Calculated properties

r2SCAN predicts that Ti diffusion in fcc Ir (bulk) (remark: this method missed its lab check) has a migration energy of the Ti–vacancy pair on Ir sites of 2.86 eV.